{"compound": "C at 3.2 atoms per nm² sandwiched by CsCl-type RuAl(110) on either side", "system": "listed from the bottom up, close-packed rows parallel", "method": "r²SCAN + Landauer transport", "remark": "this method missed its lab check on sharp joins of pure metals; an idealized interface; it has moments that may be an artifact; a lower structure may exist", "specific resistance [fΩ m²]": 0.478, "mean electron reflection probability [%]": 39.4, "Landauer conductance per area [×10¹⁵ S/m²]": 0.8233}
{"compound": "Σ29 (423)[11-2] symmetric tilt grain boundary in fcc Cu", "method": "r²SCAN + Landauer transport", "remark": "this method missed its lab check", "specific resistance [fΩ m²]": 0.252, "mean electron reflection probability [%]": 22.1, "Landauer conductance per area [×10¹⁵ S/m²]": 0.8788}
{"compound": "the Σ21 (4-21)[11-2] symmetric tilt grain boundary in bcc W", "method": "PBEsol + Landauer transport", "remark": "the same calculation in r2SCAN missed its lab check", "specific resistance [fΩ m²]": 1.37, "mean electron reflection probability [%]": 56.0, "Landauer conductance per area [×10¹⁵ S/m²]": 0.4095}
{"compound": "fcc Rh(111)/Rh(111) interface with 3.6 × 10¹⁴ F atoms/cm² between the two sides", "system": "listed from the bottom up, close-packed rows parallel, the two leads aligned", "method": "PBEsol + Landauer transport", "remark": "the same calculation in r2SCAN missed its lab check on sharp joins of pure metals; an idealized interface; its magnetic state is unsure", "specific resistance [fΩ m²]": 0.167, "mean electron reflection probability [%]": 26.6, "Landauer conductance per area [×10¹⁵ S/m²]": 1.591}
{"compound": "asymmetric 33.6° grain boundary (-2 -13 5)/(-3 -3 2) (Σ33) in fcc Al", "method": "r²SCAN + Landauer transport", "remark": "this method missed its lab check", "specific resistance [fΩ m²]": 0.405, "mean electron reflection probability (incident from the (-2 -13 5) grain) [%]": 37.3, "mean electron reflection probability (incident from the (-3 -3 2) grain) [%]": 35.2, "Landauer conductance per area [×10¹⁵ S/m²]": 0.8950}
{"compound": "(323) twin boundary in θ-CuAl2", "method": "LAK + Landauer transport", "remark": "the same calculation in r2SCAN missed its lab check on pure metals' clean boundaries; may include another fault beside the boundary", "specific resistance [fΩ m²]": 1.19, "mean electron reflection probability [%]": 53.2, "Landauer conductance per area [×10¹⁵ S/m²]": 0.4452}
{"compound": "Σ37 (43-70)[0001] symmetric tilt grain boundary in hcp Ru", "method": "PBEsol + Landauer transport", "remark": "the same calculation in r2SCAN missed its lab check; may depend on the cell's size; the boundary changed form in its last relaxation", "specific resistance [fΩ m²]": 0.305, "mean electron reflection probability [%]": 30.9, "Landauer conductance per area [×10¹⁵ S/m²]": 1.014}
{"compound": "asymmetric 50.1° grain boundary (2 -3 0)/(-2 8 -7) (Σ39) in CsCl-type IrAl", "method": "LAK + Landauer transport", "remark": "the same calculation in r2SCAN missed its lab check on pure metals' clean boundaries; may not be converged", "specific resistance [fΩ m²]": 10.6, "mean electron reflection probability (incident from the (2 -3 0) grain) [%]": 75.2, "mean electron reflection probability (incident from the (-2 8 -7) grain) [%]": 74.9, "Landauer conductance per area [×10¹⁵ S/m²]": 0.07049}
{"compound": "(11-24) twin grain boundary in WC-structured TaN", "method": "PBEsol + Landauer transport", "remark": "the same calculation in r2SCAN missed its lab check on pure metals' clean boundaries; sensitive to the cell, as the crystal has few channels", "specific resistance [fΩ m²]": 162, "mean electron reflection probability [%]": 85.1, "Landauer conductance per area [×10¹⁵ S/m²]": 0.005242}
{"compound": "S at 7 atoms per nm² sandwiched by MnP-type NiSi(010) on either side", "system": "listed from the bottom up, close-packed rows parallel", "method": "PBEsol + Landauer transport", "remark": "the same calculation in r2SCAN missed its lab check on sharp joins of pure metals; an idealized interface", "specific resistance [fΩ m²]": 2.37, "mean electron reflection probability [%]": 57.5, "Landauer conductance per area [×10¹⁵ S/m²]": 0.2421}
{"compound": "the fcc Cu(111) / Sc-terminated C15 Al2Sc(111) junction", "system": "listed from the bottom up, matched at 4:1 surface cells, strained by up to 2.8%, close-packed rows parallel", "method": "LAK + Landauer transport", "remark": "the same calculation in r2SCAN missed its lab check on sharp joins of pure metals; an idealized interface", "specific resistance [fΩ m²]": 1.48, "mean electron reflection probability (incident from the lower Cu) [%]": 68.6, "mean electron reflection probability (incident from the upper Al2Sc) [%]": 34.9, "Landauer conductance per area [×10¹⁵ S/m²]": 0.3494}
{"compound": "asymmetric 44.4° grain boundary (1 -11 5)/(-1 -1 1) (Σ21) in CsCl-type NiAl", "method": "PBEsol + Landauer transport", "remark": "the same calculation in r2SCAN missed its lab check on pure metals' clean boundaries", "specific resistance [fΩ m²]": 0.713, "mean electron reflection probability (incident from the (1 -11 5) grain) [%]": 41.1, "mean electron reflection probability (incident from the (-1 -1 1) grain) [%]": 44.6, "Landauer conductance per area [×10¹⁵ S/m²]": 0.6010}